hexagonal VN (space group No. 187), Ga dissolved, element-rich limits at μi = μi(pure element) or where a vacancy formation energy reaches zero, other compounds neglected by r2SCAN meta-GGA (remark: this method missed its lab check; this route is in doubt) => equilibrium activation energy for diffusion by the V vacancy mechanism, relative to its most stable site (V-rich limit) 6.57 eV, equilibrium activation energy Q for diffusion via N vacancies in the V-rich limit, measured from its lowest-energy site 5.50 eV, equilibrium activation energy Q for diffusion via V vacancies in the N-rich limit, measured from its lowest-energy site 3.86 eV, equilibrium activation energy for diffusion by the N vacancy mechanism, relative to its most stable site (N-rich limit) 13.62 eV